Calculated properties

a-InGaZnO4 (low density, 5.53 g/cc), Ga atom (bonded to 5 O; 3.94 Å from the defect) at an O vacancy (charge 0; the missing O was bonded to 2 In and 1 Ga; nearest metals In at 1.5 Å, In at 2.0 Å, Ga at 2.9 Å, Ga at 3.2 Å and In at 3.2 Å) by r2SCAN (remark: not checked against measurements; a learned potential made the glass; with the core hole its sign may differ) → initial-state Ga 1s binding-energy shift (relative to its element's mean in the defect-free film) -0.29 eV, initial-state Ga 1s binding-energy shift (relative to the same atom without the defect) -0.08 eV